Q: What does r2SCAN give for hexagonal Pd2Ge (P-62m)?
A: The density is 10.50 g/cm³, the energy above competing phases is -65 meV/atom, the cohesive energy is 4.55 eV/atom and the states at Fermi level is 0.21 per eV per atom.
When it is measured, the density is 10.69 g/cm³ (Fe2P type, X-ray density).

Q: What does r2SCAN give for Cs2K2Ge4Ta2O15 (C2)?
A: The density is 4.87 g/cm³, the energy above competing phases is 43 meV/atom and the cohesive energy is 5.36 eV/atom.

Q: What does r2SCAN give for the monoclinic Li₄Sr₂CaGe₂N₆ (131) surface (Cm)?
A: The surface energy is 0.95 J/m².

Q: What does r2SCAN give for tetragonal TcPt₄ (I4/m)?
A: The largest atomic moment is 0.69 μB, the magnetisation is 0.00 T, the size of the spin polarisation at Fermi level is 0.00 % and the lead of parallel spins over the best other order is -9.9 meV per magnetic atom.

Q: What does a calculation of effective masses (r2SCAN on HSE06's structure, without spin-orbit coupling) give for monoclinic Zn₃Al₄O₉ (C2/c)?
A: The holes' distance to the next band at their edge is 0.14 eV.

Task: estimate the r2SCAN result for tetragonal ordered Nd₂Te₀.₅Se₂.₅ (I4̄) (remark: 4f levels left out).
Answer: calculated band gap 1.39 eV

Q: What does r2SCAN give for monoclinic Al₂₄SnGe₄TcO₄₈ (Cm)?
A: The bulk modulus is 187 GPa.

Task: estimate the r2SCAN result for ζ-V₂O₅ (C2/m).
Answer: shear modulus 37 GPa and Young's modulus 94 GPa

Task: estimate the r2SCAN result for monoclinic Bi₂(SeO₃)₂(SeO₄) (C2/c).
Answer: density 6.00 g/cm³, energy above competing phases -21 meV/atom and cohesive energy 3.69 eV/atom

Task: estimate the r2SCAN+rVV10 result for triclinic LiMgZn₁₂AlGeF₃₂ (P1).
Answer: volume 11.2 Å³ per atom

Task: estimate the r2SCAN+rVV10 result for the (001) surface of CoGaAl2 (P42/mnm) (no spin).
Answer: surface energy 1.78 J/m²

Q: What does PBEsol give for hexagonal Rh₆GeAs₃ (P6̄m2)?
A: The bulk modulus is 189 GPa.

Task: estimate the r2SCAN+rVV10 result for orthorhombic CsGaC₉Te₂ (Fmmm).
Answer: density 3.84 g/cm³, cohesive energy 6.25 eV/atom and states at Fermi level 0.019 per eV per atom

Task: estimate the r2SCAN result for the rhombohedral Hf₄Ir₂Pd₂Sn₂SbAs (112̄3) surface (R3m) (remark: may be polar).
Answer: surface energy 1.85 J/m²

Task: estimate the r2SCAN result for rhombohedral Bi₁₂HfO₂₀ (R3).
Answer: formation energy -1.45 eV per atom

Q: What does r2SCAN give for tetragonal Cd₃BeS₄ (I4̄2m)?
A: The density is 4.47 g/cm³, the energy above competing phases is 32 meV/atom and the cohesive energy is 3.23 eV/atom.

Q: What does r2SCAN+U give for a neutral V vacancy in VSiO3 (R-3)?
A: The change of the net moment by a vacancy is 1 μB.

Task: estimate the r2SCAN result for the rhombohedral LiSiB₆ (112̄3) surface (R3̄m).
Answer: surface energy 2.09 J/m²

Task: estimate the revTPSS result for triclinic KMo₅Se₂S₈ (P1̄).
Answer: density 4.06 g/cm³ and states at Fermi level 0.29 per eV per atom

Q: What does r2SCAN+rVV10 give for the orthorhombic KSnCl₃ (010) surface (Pnma)?
A: The surface energy is 0.13 J/m².

Task: estimate the r2SCAN result for LiTi16Ta5C14O9 (Cm).
Answer: bulk modulus 143 GPa

Task: estimate the HSE06 result for tetragonal Cs₂(SH)(SeH) (P4₂/m).
Answer: calculated band gap 4.27 eV

Q: What does r2SCAN give for YSn2O3Cl (P4/nmm)?
A: The volume is 17.5 Å³ per atom.

Q: What does r2SCAN+U give for orthorhombic Mg₃V₂O₈ (Cmce)?
A: The bulk modulus is 121 GPa.